H-covered Si(001)-2×1, reaction H* + H* → H2(g) (recombinative desorption) at facing atoms of two dimer rows (Si-H and Si-H), 2.36 nm² cell
functional: r2SCAN+rVV10
remark: not checked against measurements
reaction energy with products at infinite separation: 2.34 eV
reaction energy to the adsorbed products, before desorption: 2.31 eV
energy cost of desorbing the gaseous product from the surface: 0.03 eV

aqueous-phase splitting of the Ga(OH)2(H2O)-OIn(OH)2(H2O) cluster at its Ga-O linkage by H3PO4 (model for IGZO, ITO and other In, Ga, Zn or Sn oxides), 3 further explicit waters, etchant at 1 mol/L, a path on which the metal first binds the new group
functional: LC-ωPBE-D3(BJ)/SMD//B3LYP-D4
remark: this method missed its lab check; the metal has fewer neighbors than in many solids, so may react far more easily than its film; the metal may hold too few waters; ωB97M-V's barriers on metals are below measured ones; forms with a further bridge, which can be much lower, were left out
maximum Gibbs energy rise from the reactants or any minimum to a later transition state at 25 °C: 50.1 kJ/mol
base-10 logarithm of the per-bond Eyring rate in s⁻¹ at 25 °C and an etchant concentration of 1 mol L⁻¹: 4.0

RhI2(ads) → RhI(ads) + I(ads) on Si-terminated RhSi(011) (MnP type, axes b < a < c)
functional: RPBE//rev-vdW-DF2
remark: this method puts whole depositions too far uphill
ΔEr (each adsorbed species calculated separately): 0.26 eV

the reaction Al(acac)Cl2* → AlCl2* + acac* on Al/Ir-terminated IrAl(110), acac: acetylacetonate
functional: harmonic transition-state theory on RPBE//rev-vdW-DF2
remark: the reactant is unbound in this method, so this means little
base-10 logarithm of the forward reaction rate constant in s⁻¹ at 200 °C: 10.5
base-10 logarithm of the forward reaction rate constant in s⁻¹ at 300 °C: 11.3
base-10 logarithm of the forward reaction rate constant in s⁻¹ at 400 °C: 11.9

GaF3(01-12) at its fivefold site, reaction Ga* + 3 F* + 2 HI(g) → Ga vacancy + GaFI2(g) + 2 HF(g) at a top Ga atom (originally bonded to 5 F), 2.01 nm² cell
functional: r2SCAN+rVV10
remark: this method missed its lab check on which materials etch
ΔE_rxn per atom removed (overall reaction): 3.55 eV

Ca-doped polar orthorhombic Hf0.5Zr0.5O2 (Pca2₁) with Ca on 3.12% of cation sites and charge-compensating vacancies on 1.56% of O sites, clamped to the polar phase's (001) plane at +2% biaxial strain, in its own lowest orientation, one quasi-random Zr16Hf15CaO63 cell
functional: r²SCAN
remark: not checked against measurements
relative energy with respect to the ferroelectric Pca2_1 film: -15.0 meV per formula unit

α-cristobalite SiO2(101) with 4.9 single silanols per nm², reaction O-InMe2* + O3 → O-InMe(CH2-OOOH)* (oxidant's insertion; following O-H* + InMe3 → O-InMe2* + CH4; the grafted In is bonded to one O and one OH of the surface), 1.63 nm² cell
functional: rev-vdW-DF2//r2SCAN+rVV10
remark: not checked against measurements; an electron probably moves on adsorption; one determinant describes ozone poorly; the surface has already gained unpaired spins
barrier height referenced to the adsorbed state: 0.84 eV
maximum uphill energy along the reaction pathway, from any state to any later one: 0.84 eV

a-HfO2 with a surface OH coverage of 6.7 per nm², (cyclopentadienyl)tris(dimethylamido)hafnium adsorbed on a full inhibitor layer of hexanethiol (bound by HexSH + OH* → C6H13S* + H2O; 4.2 per nm²), 1.19 nm² cell
functional: transition-state theory on rev-vdW-DF2//r2SCAN+rVV10
remark: not checked against measurements; one patch of a glass that a learned potential made; with estimated vibrations
log10(k_des/s⁻¹) for molecular desorption at 150 °C: 12.8

clean Co(0001) surface, surface Co atom (bonded to H and 9 Co; level with the adsorbate-free surface's top heavy atom; one of 2 alike) beside reacted BuSH (split into C4H9S (on Co) and H (on Co)), coverage 1.19 per nm²
functional: r2SCAN on r2SCAN+rVV10 geometries
remark: other products may be lower
Co Bader charge (ground state): 0.05 e
Bader charge on Co in the core-hole state, including the charge of the hole: -0.06 e
ground-state spin moment on the cobalt atom: 1.78 μB
local spin magnetic moment on Co in the core-hole state: 0.47 μB

β-Ga2O3, H–Mg complex (H_i–Mg_Ga), charge +1, spin 1/2, on the Ga site with 6 O at a mean 2.00 Å, about C1 symmetry, nucleus: Mg with 6 O at 1.97 to 2.18 Å, part of the defect, 2.13 Å from the atom with the most spin
functional: DD-PBE0 on HSE06 geometries
²⁵Mg NQCC: -10.1 MHz
Voronoi spin population of the atom: -0.004 electrons

bare Ir(111), Cl atom (in Cl2In; bonded to In, and to Ir of the surface) of reacted InCl3 (split into Cl2In (on Ir) and Cl (on Ir)), coverage 0.98 per nm²
functional: PBEsol ΔSCF on r2SCAN+rVV10 geometries
remark: its lab check passed, but had no case like this; other products may be lower
Cl 2p3/2 BE (vs. EF, one-point calibration to experiment): 197.80 eV

β-Si3N4, Ir in an interstitial position (Ir_i), net spin 1 μB at charge +2 and 2 μB at charge +1
functional: DD-r2SCAN + one-dimensional multiphonon theory with HSE06 coupling
remark: the carrier changes its orbital on the way; from an extrapolated curve; other routes probably dominate; depends on where the coupling is taken; such values missed their lab check badly, and real capture can be far faster
direct MPE hole capture cross section at room temperature (initial charge +1): 1.8e-22 cm²